First-principles data

With evGW0@r2SCAN, we obtain for CdGeBr4 (space group C2/m) a calculated bandgap of 3.9 eV.

With PBE0, we obtain for LiSb3O4Cl2 (space group Amm2) a calculated bandgap of 3.6 eV.

Calculations on MnZrCa$_2$O$_6$ (space group Fm$\bar{3}$m) (lattice fixed to that of Sr$_2$ZrMnO$_6$) with DFT (PBEsol) yield a calculated bandgap of 1.2 eV.

Calculations on ordered PbGe$_{0.6}$Si$_{0.4}$ (space group R3m) (lattice fixed to that of Sn$_5$Ge$_3$Si$_2$) with DFT (PBEsol) yield a calculated bandgap of 0.0 eV.

With HSE06 hybrid DFT, we obtain for CaRb$_2$Cl$_2$I$_2$ (space group I4/mmm) a calculated bandgap of 5.2 eV.

Calculations on TiTa2AlC2 (space group P63/mmc) (on the lattice of TiMo2AlC2) with DFT-LDA yield a calculated bandgap of 0.0 eV.

Calculations on SrBa$_2$As$_2$ (space group P$\bar{3}$m1) with DFT-LDA yield a calculated bandgap of 0.2 eV.

With evGW0@PBEsol, we obtain for RhAsSe (space group P213) a calculated bandgap of 1.6 eV.

With HISS, we obtain for CdLiAgO$_2$ (space group C2/m) (lattice fixed to that of NaLiCdO$_2$) a calculated bandgap of 2.0 eV.

Calculations on L21 InCu$_2$Sc ((001) plane strained biaxially by +2%, remaining dimensions unchanged) with HSE06 hybrid DFT yield a calculated bandgap of 0.0 eV.

With DFT (PBEsol), we obtain for ordered Ga$_{0.25}$Al$_{0.75}$As (space group P$\bar{4}$3m) (biaxial ε$_∥$ = -3%, (001) plane) a calculated bandgap of 1.0 eV. In the lab, unstrained Ga0.25Al0.75As (alloy, F-43m) shows a band gap of 2.0 eV (300 K, indirect, Schottky barrier photoresponse).

With HISS, we obtain for Mg$_2$Sr$_3$BaAs$_4$ (space group Cm) a calculated bandgap of 2.0 eV.

With HSE06 hybrid DFT, we obtain for SnSe$_2$ (space group Fdd2) a calculated bandgap of 2.4 eV. Experiment gives SnSe2 (P-3m1) a band gap of 1.02 eV.

With HISS, we obtain for wolframite InTaO4 (space group P2/c) (+1% uniaxial strain along [010], other dimensions held) a calculated bandgap of 6.2 eV.

Calculations on CaZn2P2 (space group P-3m1) with RS-DDH yield a calculated bandgap of 1.4 eV.

With WC, we obtain for FeCuC5N6O (space group I4mm) (+1.2% biaxial strain in the (001) plane) a calculated bandgap of 0.7 eV.

Calculations on Ta$_3$V$_2$ (space group R$\bar{3}$m) with HSE06 hybrid DFT yield a calculated bandgap of 0.0 eV.

With DFT (PBEsol), we obtain for Be2Hg2STe3 (space group Pmm2) (-1% biaxial strain in the (001) plane) a calculated bandgap of 0.2 eV.

With HSE06 hybrid DFT, we obtain for CdCu$_2$GeTe$_4$ (space group I$\bar{4}$2m) (external pressure of 1.5 GPa) a calculated bandgap of 0.8 eV.

With HSE06 hybrid DFT, we obtain for NaAg2AlF6 (space group Fm-3m) a calculated bandgap of 4.4 eV.

Calculations on B$_3$As$_2$Sb (space group P$\bar{4}$m2) (lattice fixed to that of B$_3$P$_2$Sb) with r2SCAN meta-GGA yield a calculated bandgap of 0.7 eV.

Calculations on B4 ZnO (biaxial ε$_∥$ = +0.8%, (11$\bar{2}$0) plane) with DD-r2SCANH yield a calculated bandgap of 2.7 eV. In experiments on unstrained ZnO (P63mc), the band gap is 3.2 eV (300 K).

With DFT-LDA, we obtain for BiGa$_2$SbSe$_4$Te$_2$ (space group Cm) a calculated bandgap of 0.0 eV.

Calculations on CuRhWNb (space group Pmm2) with HISS yield a calculated bandgap of 0.0 eV.